With r2SCAN with half a core hole, we obtain for a hydroxyl's O at interstitial H (charge +1) in amorphous InGaZnO4 (remark: such values missed their lab check; a learned potential made the glass; some sites aren't minima in HSE06; some sites include a lasting rearrangement of the glass) a centroid of the O K-edge absorption (over 528 to 548 eV, with 1 eV broadening, calibrated to ZnO's measured peak, mean over the 7 sites where it's bonded to 1 Ga and 2 Zn) of 540.36 eV, a centroid of the O K-edge absorption (over 528 to 548 eV, with 1 eV broadening, calibrated to ZnO's measured peak, mean over the 6 sites where it's bonded to 2 In and 1 Ga) of 540.02 eV, a centroid of the O K-edge absorption (over 528 to 548 eV, with 1 eV broadening, calibrated to ZnO's measured peak, mean over the 4 sites where it's bonded to 2 In and 1 Zn) of 540.16 eV, a centroid of the O K-edge absorption (over 528 to 548 eV, with 1 eV broadening, calibrated to ZnO's measured peak, mean over the 3 sites where it's bonded to 3 In) of 539.74 eV, a centroid of the O K-edge absorption (over 528 to 548 eV, with 1 eV broadening, calibrated to ZnO's measured peak, mean over the 8 sites where it's bonded to 1 In and 1 Ga) of 540.19 eV and a centroid of the O K-edge absorption (over 528 to 548 eV, with 1 eV broadening, calibrated to ZnO's measured peak, mean over the 8 sites where it's bonded to 1 In, 1 Ga and 1 Zn) of 540.06 eV.
With PBE0-D3(BJ)/SMD//B3LYP-D4, we obtain for hydrolysis of the Si–N bond in the silicon nitride cluster model SiH(OH)2-NHSiH3 by water in aqueous solution (3 additional explicit water molecules, pure water, direct pathway without an adduct) (remark: this method missed its lab check; ωB97M-V's Si-N barriers are far below those from measured etch rates) a Gibbs energy barrier at 25 °C (largest rise from the reactants or any minimum reached first) of 79.3 kJ/mol and a log10 of the Eyring rate per bond in s⁻¹ (25 °C, in pure water) of -1.1.
With r2SCAN+rVV10, we obtain for the reaction Mo(CO)6 → Mo(CO)5* + CO at a full inhibitor layer of 2,2,6,6-tetramethyl-3,5-heptanedione (enol) (bound by Hthd + OH* → C11H19O2* + H2O; 1.4 per nm²) on a-SiO2 with an OH site density of 4.1 sites/nm² (simulation cell cross-section 1.45 nm²) (remark: not checked against measurements; an unconfirmed saddle; one patch of a glass that a learned potential made; the reference layer relaxed to a lower form; the slab has a lower form) a transition-state energy (relative to the separated reactants) of 1.19 eV, an activation barrier (from the adsorbed state) of 1.74 eV and a shift of the transition-state energy by the inhibitor (inhibited less uninhibited surface, each at its best site) of 0.82 eV.
With a collision-limit estimate on PBE0-D3(BJ), we obtain for the gas-phase reaction GaMe2(CF3) → GaMe2 + CF3 (remark: not checked against measurements) a log10 of an upper bound on the high-pressure rate constant in s⁻¹ (200 °C) of -15.4, a log10 of an upper bound on the high-pressure rate constant in s⁻¹ (300 °C) of -9.6 and a log10 of an upper bound on the high-pressure rate constant in s⁻¹ (400 °C) of -5.5.
Calculations on the gas-phase bond fission of TeF4 yielding TeF3 + F with CCSD(T)//ωB97X-D3(BJ) (remark: not checked against measurements) yield a bond dissociation energy at 0 K of 4.52 eV.
Calculations on an isolated pair of neutral Zn and Hg atoms (lowest electronic state found, head-on collision, by centre-of-mass energy) with scalar-relativistic PBE0 (remark: not checked against measurements) yield a distance of closest approach (at 1000 eV) of 0.671 Å and a distance of closest approach (at 3000 eV) of 0.495 Å.
Calculations on one Cl atom replacing one O atom in a-Ga2O3 (Ga–O bond distances of 1.86, 1.86 and 1.89 Å at this oxygen site before the defect is introduced) with DFT-r2SCAN (remark: a learned potential made the glass; not checked against measurements; one site in one model; may include the glass's own relaxation; includes a lasting rearrangement of the glass) yield a transition level below conduction band (+1/-1) of -0.30 eV.
With DFT (LDA), we obtain for wurtzite AlN doped with 16.7% Lu on the cation sites (σ = 0, Al40Lu8N48 SQS (one configuration), homogeneous P reversal, wurtzite → h-BN-like → inverted wurtzite) (remark: not checked against measurements) a switching barrier of 160.4 meV per formula unit, an energy of the reversed state relative to the start, with the dopants left in place of 2.6 meV per formula unit and a spontaneous polarization (half the charge switched along c) of 122.6 μC/cm².
Calculations on thermal ALD of Ru on Ru(0001) from Ru(dmpd)2, then O2, then NH3 (doses: 10 Pa for 2 s then 100 Pa for 10 s then 100 Pa for 10 s, with 5 s purges, dmpd: 2,4-dimethylpentadienyl) with a mean-field microkinetic model on r2SCAN+rVV10//rev-vdW-DF2 (worse than guessing on published processes) (remark: this model missed its lab check; the model has no sink for the precursor's carbon, so any that stays limits growth; no growth of Ru, with solid RuO2 favoured; that may be false, as this functional puts deposition too far uphill) yield a net Ru growth per cycle (100 °C) of 0.00 atoms/nm² and a net Ru growth per cycle (200 °C) of 0.00 atoms/nm².
With r2SCAN-D4//ωB97X-D3(BJ), we obtain for dissociative electron attachment to gas-phase GeFBr3 yielding Br⁻ and GeFBr2 (remark: not checked against measurements) a thermochemical threshold energy at 0 K of -0.21 eV.
With HSE06 (partly with r2SCAN force constants) + T-matrix and Boltzmann transport, we obtain for Y on Si's site in zinc-blende GeSi (F-43m) (ordered model, charge +1, Y relaxed off the site, no free-carrier scattering, 1e20 defects/cm³) (remark: the same calculation in r2SCAN missed its lab check on dopants that give free carriers; rough, as its electronic state depends on the k-points; the real, disordered material conducts heat much less well) a lattice thermal conductivity at 300 K (with only the defect's mass change) of 78.3 W/(m K) and a lattice thermal conductivity at 300 K (with only the defect's force-constant change) of 34.3 W/(m K).
Calculations on w-GaN with 6.25% Ge and 2.08% compensating vacancies on the cation sublattice (unstressed, disorder represented by a single Ga44Ge3N48 quasirandom cell) with DFT-r2SCAN (remark: not checked against measurements) yield a lattice constant a of 3.182 Å and a lattice constant c of 5.181 Å.